First-principles data

ZrCoGe (space group P4/nmm, #129) by MACE-MPA-0 (machine-learned potential) => arithmetic mean of the Voigt and Reuss shear moduli 75.71 GPa, Hill Young's modulus EH 194.7 GPa, single-crystal elastic constant C11 237.9 GPa, single-crystal elastic constant C12 108.2 GPa, single-crystal elastic constant C13 117.8 GPa, single-crystal elastic constant C33 204.0 GPa
ordered PbTe0.6S0.2Se0.2 (space group Cm, #8) by SevenNet-0 (machine-learned potential) => arithmetic mean of the Voigt and Reuss shear moduli 19.78 GPa, Hill Young's modulus EH 51.03 GPa, Poisson's ratio (Hill) 0.290, longitudinal wave velocity of the polycrystalline aggregate 2.930 km/s, shear sound speed (polycrystalline) 1.593 km/s, Debye temperature from elastic constants 165.6 K
Ba2AuN (space group R-3m, #166) by PET-MAD-S 1.6 (machine-learned potential) => arithmetic mean of the Voigt and Reuss shear moduli 12.22 GPa, Hill Young's modulus EH 33.11 GPa, single-crystal elastic constant C11 50.60 GPa, single-crystal elastic constant C12 29.56 GPa, single-crystal elastic constant C13 28.70 GPa, single-crystal elastic constant C33 68.49 GPa
BaTa2F6 (space group P-31m, #162) by SevenNet-l3i5 (machine-learned potential) => arithmetic mean of the Voigt and Reuss shear moduli 26.10 GPa, Hill Young's modulus EH 71.58 GPa, single-crystal elastic constant C11 156.8 GPa, single-crystal elastic constant C12 104.5 GPa, single-crystal elastic constant C13 60.43 GPa, single-crystal elastic constant C33 106.8 GPa
Ta3AlB8 (space group P6/mmm, #191) by PET-OMAD-S (machine-learned potential) => arithmetic mean of the Voigt and Reuss shear moduli 132.1 GPa, Hill Young's modulus EH 333.9 GPa, single-crystal elastic constant C11 522.5 GPa, single-crystal elastic constant C12 74.29 GPa, single-crystal elastic constant C13 145.9 GPa, single-crystal elastic constant C33 353.4 GPa
ZrAuAl (space group F-43m, #216) by PET-OMAD-S (machine-learned potential) => arithmetic mean of the Voigt and Reuss shear moduli 58.53 GPa, Hill Young's modulus EH 152.8 GPa, single-crystal elastic constant C11 196.4 GPa, single-crystal elastic constant C12 97.69 GPa, single-crystal elastic constant C44 65.58 GPa, Poisson's ratio (Hill) 0.305
K3Ta2BiO9 (space group P-3m1, #164) by MACE-MPA-0 (machine-learned potential) => arithmetic mean of the Voigt and Reuss shear moduli 94.80 GPa, Hill Young's modulus EH 232.4 GPa, single-crystal elastic constant C11 262.9 GPa, single-crystal elastic constant C12 73.77 GPa, single-crystal elastic constant C13 89.09 GPa, single-crystal elastic constant C33 241.4 GPa
MgGa2PbN4 (space group I-42m, #121) by PET-OMAD-S (machine-learned potential) => arithmetic mean of the Voigt and Reuss shear moduli 66.24 GPa, Hill Young's modulus EH 171.6 GPa, single-crystal elastic constant C11 186.7 GPa, single-crystal elastic constant C12 114.7 GPa, single-crystal elastic constant C13 112.4 GPa, single-crystal elastic constant C33 206.4 GPa
Nb3Mo4 (space group R-3m) by PET-OMAD-S (machine-learned potential) => arithmetic mean of the Voigt and Reuss shear moduli 73.58 GPa, Hill Young's modulus EH 197.8 GPa, single-crystal elastic constant C11 304.8 GPa, single-crystal elastic constant C12 156.9 GPa, single-crystal elastic constant C13 174.9 GPa, single-crystal elastic constant C33 279.0 GPa
ordered In0.125Ga0.625Al0.25Sb (space group R3m, #160) by PET-OMAD-S (machine-learned potential) => arithmetic mean of the Voigt and Reuss shear moduli 25.06 GPa, Hill Young's modulus EH 63.78 GPa, single-crystal elastic constant C11 84.56 GPa, single-crystal elastic constant C12 29.96 GPa, single-crystal elastic constant C13 24.54 GPa, single-crystal elastic constant C33 93.00 GPa
Al2Co (space group P4/mmm) by PET-OMat-S (machine-learned potential) => arithmetic mean of the Voigt and Reuss shear moduli 77.66 GPa, Hill Young's modulus EH 191.6 GPa, frequency of the highest optical mode at Γ in the computed cell 406.5 cm-1, Poisson's ratio (Hill) 0.234, longitudinal wave velocity of the polycrystalline aggregate 7.308 km/s, shear sound speed (polycrystalline) 4.308 km/s
Ti2Pt (space group I4/mmm, #139) by EAM (force field) => arithmetic mean of the Voigt and Reuss shear moduli 29.05 GPa, Hill Young's modulus EH 81.80 GPa, single-crystal elastic constant C11 154.7 GPa, single-crystal elastic constant C12 139.2 GPa, single-crystal elastic constant C13 149.0 GPa, single-crystal elastic constant C33 158.1 GPa
In4SnO8 (space group C2/m, #12) by PBEsol => arithmetic mean of the Voigt and Reuss shear moduli 32.01 GPa, Hill Young's modulus EH 81.78 GPa, Poisson's ratio (Hill) 0.277, longitudinal wave velocity of the polycrystalline aggregate 4.062 km/s, shear sound speed (polycrystalline) 2.254 km/s
In7P2As2Sb3 (space group R3m, #160) by PET-OMat-S (machine-learned potential) => arithmetic mean of the Voigt and Reuss shear moduli 21.09 GPa, Hill Young's modulus EH 54.34 GPa, single-crystal elastic constant C11 74.56 GPa, single-crystal elastic constant C12 28.06 GPa, single-crystal elastic constant C13 23.44 GPa, single-crystal elastic constant C33 85.78 GPa
Pd2AuCu (space group P4/mmm, #123) by MACE-MPA-0 (machine-learned potential) => arithmetic mean of the Voigt and Reuss shear moduli 44.85 GPa, Hill Young's modulus EH 121.8 GPa, single-crystal elastic constant C11 178.6 GPa, single-crystal elastic constant C12 107.0 GPa, single-crystal elastic constant C13 137.4 GPa, single-crystal elastic constant C33 173.3 GPa
Na3Ba2CaP2As (space group Amm2, #38) by PET-MAD-S 1.6 (machine-learned potential) => arithmetic mean of the Voigt and Reuss shear moduli 26.21 GPa, Hill Young's modulus EH 63.57 GPa, Poisson's ratio (Hill) 0.213, longitudinal wave velocity of the polycrystalline aggregate 4.490 km/s, shear sound speed (polycrystalline) 2.712 km/s, Debye temperature from elastic constants 297.7 K